Calculated properties

Formula & Case & Functional & Eigenvalue of A(¹H) closest to zero [MHz] & ¹H A-tensor principal component of second-largest magnitude [MHz] & ¹H principal hyperfine coupling constant (largest in magnitude) [MHz] \\
\hline
monoclinic ZrO2 & hydrogen at an interstitial site complexed with niobium substituting for zirconium, charge -1, spin 1/2, about C1 symmetry, nucleus: H with 1 Nb at 1.77 Å and 1 Zr at 2.25 Å, part of the defect, 1.77 Å from the atom with the most spin & DFT-HSE06 & -23.3 & -49.3 & -50.9 \\